Relaxed structures from a DFT study of the reaction GeCl4(g) → GeCl3* + Cl* (dissociative adsorption) at the two atoms of one dimer (bare Ge and bare Ge) on otherwise H-covered Ge(001)-2×1

They can include metastable forms and reference structures, such as a clean host or a free molecule. Learned potentials proposed many of the starting structures, and made any amorphous part.

A slab (Cl4Ge113H46), relaxed in r2SCAN+rVV10 with the first 64 atoms held:
163
Lattice="16.001 0 0 0 16.001 0 0 0 27.5" pbc="T T F"
H 2 0.829 6
H 6 0.829 6
H 10.001 0.829 6
H 14.001 0.829 6
H 2 3.171 6
H 6 3.171 6
H 10.001 3.171 6
H 14.001 3.171 6
H 2 4.829 6
H 6 4.829 6
H 10.001 4.829 6
H 14.001 4.829 6
H 2 7.171 6
H 6 7.171 6
H 10.001 7.171 6
H 14.001 7.171 6
H 2 8.83 6
H 6 8.83 6
H 10.001 8.83 6
H 14.001 8.83 6
H 2 11.172 6
H 6 11.172 6
H 10.001 11.172 6
H 14.001 11.172 6
H 2 12.83 6
H 6 12.83 6
H 10.001 12.83 6
H 14.001 12.83 6
H 2 15.172 6
H 6 15.172 6
H 10.001 15.172 6
H 14.001 15.172 6
Ge 2 2 7
Ge 6 2 7
Ge 10.001 2 7
Ge 14.001 2 7
Ge 2 6 7
Ge 6 6 7
Ge 10.001 6 7
Ge 14.001 6 7
Ge 2 10.001 7
Ge 6 10.001 7
Ge 10.001 10.001 7
Ge 14.001 10.001 7
Ge 2 14.001 7
Ge 6 14.001 7
Ge 10.001 14.001 7
Ge 14.001 14.001 7
Ge 0 2 8.414
Ge 4 2 8.414
Ge 8.001 2 8.414
Ge 12.001 2 8.414
Ge 0 6 8.414
Ge 4 6 8.414
Ge 8.001 6 8.414
Ge 12.001 6 8.414
Ge 0 10.001 8.414
Ge 4 10.001 8.414
Ge 8.001 10.001 8.414
Ge 12.001 10.001 8.414
Ge 0 14.001 8.414
Ge 4 14.001 8.414
Ge 8.001 14.001 8.414
Ge 12.001 14.001 8.414
Ge 4.033 0.001 9.822
Ge 7.972 0.001 9.821
Ge 12.036 0 9.821
Ge 15.971 0 9.82
Ge 4.027 3.999 9.819
Ge 7.967 3.999 9.819
Ge 12.031 4.002 9.825
Ge 15.964 4.001 9.823
Ge 4.027 8.001 9.822
Ge 7.976 8.001 9.822
Ge 12.043 8.001 9.825
Ge 15.966 8.001 9.823
Ge 4.025 12.001 9.821
Ge 7.968 12.001 9.821
Ge 12.031 11.998 9.827
Ge 15.963 11.999 9.825
Ge 2.002 0.001 11.147
Ge 10.004 0.002 11.146
Ge 1.997 3.999 11.145
Ge 9.994 3.998 11.148
Ge 1.997 8.002 11.15
Ge 10.009 8.003 11.15
Ge 1.995 11.999 11.15
Ge 9.994 12.001 11.152
Ge 6.004 0.002 11.319
Ge 14.006 0 11.318
Ge 5.998 3.992 11.311
Ge 13.999 4.007 11.329
Ge 6.004 7.999 11.309
Ge 14.008 8.003 11.335
Ge 5.997 12.008 11.311
Ge 13.999 11.991 11.333
Ge 2.001 2 12.511
Ge 10.007 1.999 12.511
Ge 2.001 5.998 12.506
Ge 10.039 6.006 12.519
Ge 1.992 10 12.518
Ge 10.043 9.994 12.53
Ge 2.002 14.002 12.508
Ge 10.005 14.005 12.507
Ge 6.003 2.001 12.784
Ge 14.004 1.999 12.779
Ge 5.988 5.997 12.762
Ge 13.989 6.004 12.8
Ge 5.986 10.001 12.761
Ge 13.988 9.997 12.813
Ge 6.003 14.004 12.779
Ge 14.004 14.001 12.779
Ge 0.12 2.001 14.072
Ge 3.883 2 14.07
Ge 8.126 2 14.069
Ge 11.891 2.006 14.071
Ge 0.121 6.001 14.065
Ge 3.883 5.995 14.065
Ge 8.093 5.96 14.072
Ge 11.887 6.092 14.125
Ge 11.886 9.91 14.147
Ge 0.117 9.996 14.091
Ge 3.883 10.001 14.066
Ge 8.088 10.041 14.075
Ge 0.122 14.002 14.068
Ge 3.886 14.004 14.064
Ge 8.122 14.006 14.065
Ge 11.887 13.997 14.065
Ge 9.085 8 14.95
Ge 0.756 0 15.331
Ge 3.251 -0.001 15.33
Ge 8.761 0.001 15.331
Ge 11.258 0 15.328
Ge 0.753 4.004 15.33
Ge 3.249 3.999 15.331
Ge 8.801 3.985 15.336
Ge 11.294 4.028 15.317
Ge 0.771 7.987 15.337
Ge 3.262 7.997 15.324
Ge 0.769 12.008 15.332
Ge 3.261 12.004 15.325
Ge 8.792 12.021 15.333
Ge 11.282 11.984 15.321
Ge 11.455 7.991 15.719
H 8.223 -0.002 16.773
H 0.218 4.008 16.773
H 3.79 4.004 16.771
H 8.237 4.01 16.767
H 11.793 3.992 16.773
H 0.261 7.952 16.786
H 3.806 7.995 16.764
H 0.264 12.038 16.783
H 3.799 12.004 16.766
H 8.226 11.999 16.763
H 11.753 12.06 16.781
H 0.222 15.998 16.774
H 3.79 15.999 16.771
H 11.789 15.998 16.772
Cl 14.106 10.1 17.409
Cl 13.339 7.191 19.136
Ge 13.137 9.296 19.116
Cl 11.097 9.864 19.14
Cl 14.082 10.092 20.837
